## Ca₂Cu₃Ga [P6₃/mmc], (10-10) face, 13.8 Å thick
r2SCAN+D3(BJ) results
remark: doubtful: it includes the strain energy of another functional's geometry
E_surf: 1.04 J m⁻²

## YCuAs₂ [I4/mmm], (100) face, 5.8 Å thick
GAM results
remark: doubtful: it includes the strain energy of another functional's geometry
E_surf: 0.98 J m⁻²

## TaCoNi [I4mm], (100) face, 7.8 Å thick
PET-OMat-S (machine-learned potential) results
E_surf: 2.65 J m⁻²

## Sc4BBrCl4 [C2/m], (010) surface, 5.3 Å film
PBEsol results
E_surf: 1.03 J m⁻²